Simulation summary

At the rev-vdW-DF2 on r²SCAN+rVV10 geometries level, one H2 molecule in BSG (Si30B8O72, B:Si = 4:15) (remark: not checked against measurements; the glass is a bond-switching model; in some cells one of the path's saddles is unconfirmed, so the barrier may be too low) shows an activation energy for permeation, from the gas phase to the top of the easiest path through the glass (median of 5 cells) of 0.36 eV and a median migration energy Em of 5 model cells (deepest site to the peak of the lowest-barrier path across the glass) of 0.47 eV. At the RPBE-D3//r²SCAN+rVV10 level, VCl4 adsorbed on hydroxylated α-Al2O3(0001), with 15.3 bridging OH per nm² (coverage 0.73 per nm², intact) (remark: not checked against measurements; a bond of the surface opens) shows an adsorbate binding energy Eb (more negative = stronger binding) of -1.66 eV. According to RPBE//rev-vdW-DF2, *CH2CHCC → *CHCHCC + *H over Mo(110) (remark: not checked against measurements) has a reaction energy E_rxn, non-interacting separate adsorbates of -0.28 eV. At the r2SCAN level, Sb-substituted polar orthorhombic HfO2 with Sb on 18.8% of cation sites and 4.69% of the O sites vacant to compensate it (zero stress, single Hf26Sb6O61 SQS cell, homogeneous polarization switching with polar and spacer layers interchanged) (remark: not checked against measurements) shows an energy difference between the reversed and initial states at fixed dopant positions of 45.4 meV per formula unit and a Ps = ΔP/2 along the c axis of 32.2 μC/cm². At the r²SCAN+rVV10 level, the etch step (*Si)2(*SiF)SiF + HF(g) → (*Si)2SiF2 + *SiHF (HF breaking the Si-Si dimer bond; biaxially strained by -2%) on fluorine-passivated Si(100)-2×1 surface with one fluorine atom on each dimer atom (A_cell = 1.14 nm²) shows a Δμ⊥ per cell (initial surface → TS, outward positive) of 0.17 e Å, a charge q on the reacting F at the TS geometry by Hirshfeld partitioning of -0.05 e, a charge q on the reacting H at the TS geometry by Hirshfeld partitioning of 0.12 e and a dipole change Δμ per cell along the outward surface normal (adsorbed-product state minus starting surface) of 0.09 e Å. At the ωB97M-V//ωB97X-D3(BJ) level, gaseous dmamp (name: 1-dimethylamino-2-methyl-2-propoxyl radical) shows an O 2p contribution to the orbital occupied by the extra electron at the optimized anion geometry of 78 %, a C 2p contribution to the orbital occupied by the extra electron at the optimized anion geometry of 14 % and an excess-electron orbital RMS radius (optimised anion) of 1.5 angstrom. According to ωB97M-V//ωB97X-D3(BJ), the gas-phase reaction SiCl(CH3)3 + SiH3N(CH3)2 → Si(CH3)3(N(CH3)2) + SiH3Cl (remark: not checked against measurements) has a ΔH‡(298 K) relative to separated reactants on the singlet surface of 108.2 kJ mol⁻¹. According to r²SCAN + T-matrix and Boltzmann transport, As incorporated on the Zn sublattice in zinc oxide (ZnO) (defects of charge +1 at 1×10²⁰ cm⁻³, no scattering by free electrons or holes, mean over crystal directions) (remark: this method missed its lab check on dopants that give free carriers; the defect's scattering is probably a little low) has a phonon thermal conductivity at 200 K of 33.6 W/(m K), a phonon thermal conductivity at 400 K of 19.5 W/(m K) and a phonon thermal conductivity at 600 K of 13.6 W/(m K). According to HSE06, the F-Al pair (F_O–Al_Hf) in monoclinic hafnium oxide (P21/c) (charge +1, spin 1/2, on the O site with 3 Hf at a mean 2.08 Å, about C1 symmetry, nucleus: O with 3 Hf at 2.12 to 2.21 Å and 1 O at 2.40 Å, with the most spin) (remark: a lower, rearranged state exists) has a PAW-sphere p spin population of the atom of 0.598 electrons. At the PBE0-D3(BJ)//ωB97X-D3(BJ) level, the gas-phase dissociative electron attachment e⁻ + AlH2(tBu) → AlH(tBu) + H⁻ (remark: not checked against measurements) shows a thermochemical reaction threshold ΔE(0 K) of 2.76 eV. At the transition-state theory on r²SCAN+rVV10 level, the reaction GeH4(g) + Cl* → GeH3* + HCl(g) (exchange with a surface group; the two bonds swap partners) at a surface Ge atom on Cl-covered Ge(110) (1.36 nm² cell) (remark: not checked against measurements; includes the strain of a crowded layer) shows a log10 of the number of barrier crossings per second per free site from the gas at 1 Torr, 300 °C of -17.4, a log10 of the number of barrier crossings per second per free site from the gas at 1 Torr, 400 °C of -14.4, a log10 of the number of barrier crossings per second per free site from the gas at 1 Torr, 500 °C of -12.1, a log10 k (s⁻¹) for barrier crossing from the adsorbed state, 300 °C of -10.5 and a log10 k (s⁻¹) for barrier crossing from the adsorbed state, 400 °C of -7.3. At the r²SCAN+rVV10 level, w-Al0.67Sc0.33N:La with La at 16.7% of cation sites (single-domain (0001) epitaxial film, +3% biaxial strain, alloy modeled by one Al24Sc16La8N48 SQS) (remark: this method missed its lab check) shows a clamped-film piezoelectric coefficient d33,f along the film normal of 15.69 pm/V. At the PBEsol + Boltzmann transport with a constant relaxation time level, cubic Laves phase Al2Lu (Fd-3m) (r2SCAN structure) (remark: the same calculation in r2SCAN missed its lab check on Hall coefficients for a constant mean free path) shows a normal Hall coefficient at 295 K (low field, negative for n-type conduction) of 3.53 ×10⁻¹⁰ m³/C. At the r²SCAN+rVV10//rev-vdW-DF2 level, the reaction MoBr4(g) + 8 SiH3Cl(g) → MoSi2(s) + 2 SiBr2(g) + 4 SiCl2(g) + 12 H2(g), per MoBr4 consumed (remark: this method missed its lab check, putting depositions too far uphill) shows a ΔEel for the reaction of 6.16 eV, a ΔrG at 200 °C, pi = 1 bar for every gas of 0.42 eV, a ΔrG at 300 °C, pi = 1 bar for every gas of -0.63 eV and a ΔrG at 400 °C, pi = 1 bar for every gas of -1.71 eV. According to transition-state theory on HSE06-D3(BJ)//r²SCAN+rVV10, the reaction SiH2* → SiH* + H* (decomposition of an adsorbed fragment; the group's H moves to a surface Ge atom that is bonded to its site) bridging neighbouring atoms of two dimers in one row (Ge and Sn) on otherwise bare Ge(001)-(2×1) (in-plane supercell area 2.56 nm²) (remark: r2SCAN+rVV10 missed its lab check on barriers; the surface rearranged as it relaxed) has a log10 kIS→TS (k in s⁻¹, IS = start of the path) at 300 °C of 4.9, a log10 kIS→TS (k in s⁻¹, IS = start of the path) at 400 °C of 6.2 and a log10 kIS→TS (k in s⁻¹, IS = start of the path) at 500 °C of 7.1. According to DD-PBE0, N_O in amorphous In-Zn oxide (In:Zn = 1:5) (on a fourfold-coordinated O site with Zn (1.90, 1.91, 1.92 Å) and In (2.30 Å) neighbors in the pristine host) (remark: a learned potential made the glass; not checked against measurements, and a related check on crystals missed; a single hole may be bound too weakly; one site in one model; may include the glass's own relaxation) has a (0/+) defect level below the bottom of the conduction band of 1.17 eV, a (-/0) defect level below the bottom of the conduction band of 1.21 eV, a (0/+) defect level above the top of the valence band of 1.58 eV and a (-/0) defect level above the top of the valence band of 1.55 eV. At the HSE06 level, interstitial H near the interface of Si3N4 on Si(001) (2.1 Å into the Si from interface 1, bonded to 1 Si at charge +1, bonded to 1 Si at charge -1) (remark: one site in one model; its depth differs with its charge; this method missed its lab check; includes rebonding) shows an E − Ev of Si for the vertical 0 → +1 transition of 0.32 eV, an E(q = +1, geometry of q = 0) − E(q = +1, relaxed geometry) of 0.33 eV and a configuration coordinate displacement ΔQ for the +1/0 transition of 7.4 amu^½ Å. At the HSE06 on r²SCAN geometries level, a Ga atom (bonded to 4 O; 3.02 Å from the defect) at an O vacancy (charge +2; the missing O was bonded to 1 In and 3 Zn; nearest metals Zn at 2.2 Å, In at 2.4 Å, Zn at 2.8 Å, Ga at 3.0 Å and Zn at 3.0 Å) in a-In–Ga–Zn–O with cation ratio In:Ga:Zn = 1:3:6 (remark: such values missed their lab check; a learned potential made the glass; the sign means little, as η is near 1) shows a C_Q (e²qQ/h) of ⁷¹Ga of -9.4 MHz. According to r²SCAN+rVV10, H2S adsorbed on bare bixbyite In2O3(111) (coverage 0.56 per nm², intact) (remark: at best metastable, as a reacted form is lower in r2SCAN+rVV10) has a shortest bond from adsorbate S to surface In of 2.82 angstrom, a shortest H-bond distance r(H···O), adsorbate S-H donor of 2.29 angstrom and a largest change in d(S–H) from the free to the adsorbed molecule of 0.013 angstrom. According to PBEsol + Boltzmann transport, Ti2AlC MAX phase (remark: the same calculation in r2SCAN missed its lab check) has an EMFP at 295 K, ∥ a (ρλ product / phonon-limited resistivity) of 15.2 nm, an electron mean free path λ along c at 295 K, from the ρλ product and the phonon-limited resistivity of 16.5 nm, a current-weighted average electronic mean free path in the a direction at 295 K of 15.9 nm and a current-weighted electron mean free path along the c axis at 295 K of 17.0 nm. At the r²SCAN+rVV10//rev-vdW-DF2 level, the reaction C2H6* → 2 CH3* on Si-terminated CoSi2(111) (remark: not checked against measurements) shows a reaction energy E_rxn, non-interacting separate adsorbates of -0.58 eV. According to r2SCAN, an O atom (bonded to 2 Ga and 1 Zn; 3.53 Å from the defect) at an O vacancy (charge 0; the missing O was bonded to 1 In and 3 Zn; nearest metals In at 1.4 Å, Zn at 1.7 Å, Zn at 2.1 Å, Zn at 2.4 Å and Ga at 3.7 Å) in a-InGaZnO4 cooled at a rate of 270 × 10¹² K/s (remark: such values missed their lab check; a learned potential made the glass) has a nuclear quadrupole coupling constant C_Q of ¹⁷O of 5.60 MHz and an electric-field-gradient (EFG) asymmetry η of 0.51. According to scalar-relativistic LDA, an isolated pair of neutral F and Br atoms (lowest electronic state found, relative to the separate atoms) (remark: not checked against measurements) has an interaction energy at a separation of 1.6 Å of -3.640 eV. According to r²SCAN+rVV10, a C atom (in C4H10AlO; bonded to 3 H and C; one of 2 alike) of reacted AlMe2(OiPr) (split into C4H10AlO (on O) and CH3 (on Si)) on amorphous SiO2 with 4.1 OH per nm² (coverage 0.69 per nm²) (remark: one small patch, and a learned potential made the glass; the surface is metastable, as it has a lower form; other products may be lower) has a C–H bond length of 1.09 angstrom, a d(C–C) of 1.52 angstrom and a height h above the top non-H atom of the adsorbate-free slab of 2.0 angstrom.